First-principles data

Calculations on Li2ZnGeS4 [I-4] with r2SCAN yield an enthalpy of formation of -1.0 eV atom⁻¹.

With r2SCAN, we obtain for Ni3O4 (nickel oxide) [Cmmm] an enthalpy of formation of -1.1 eV atom⁻¹.

Calculations on Bi6O11 [C2] (no spin) with r2SCAN yield a calculated lowest direct bandgap of 1.41 eV.

With r2SCAN, we obtain for Mg5Ni2O8 [Immm] a calculated lowest direct bandgap of 1.01 eV.

Calculations on CuGeTeO6 [Pc] with r2SCAN yield a bulk elastic modulus of 199 GPa.

With r2SCAN, we obtain for Li3BN2 [C2/c] a magnetization M of 0.0 μ_B/atom.

Calculations on KAsF6 [R-3] with HSE06 yield a calculated bandgap energy of 8.5 eV.

With r2SCAN+U, we obtain for romanechite-type Na2Mn5O10 a volume per atom of 11 Å³ per atom.

With r2SCAN+rVV10, we obtain for AgTcO4 (silver technetium oxide) [I-42m] a magnetization M of 0.0 μ_B/atom.

With r2SCANh, we obtain for CsAuS2 (cesium gold sulfide) [C2/c] a magnetization M of 0.0 μ_B/atom.

Calculations on LiLuSi2N4 [Pc] with r2SCAN yield a volume per atom of 11 Å³ per atom.

Calculations on LuAcO3 (lutetium actinium oxide) [I4/mcm] with r2SCAN yield a r2SCAN high-frequency relative permittivity of 4.38.